| Formula | Space group | Method | Remark | Total-energy difference E − E(ordered P-4m2) [meV/atom] |
|---|---|---|---|---|
| ordered Mg0.5Cd0.25Zn0.25Te | Pmm2 | PBEsol+D3 | - | -2.719 |
| La2RhPdB2N2 | C222 | HSE06 | doubtful: it includes the strain energy of another functional's geometry | -6.885 |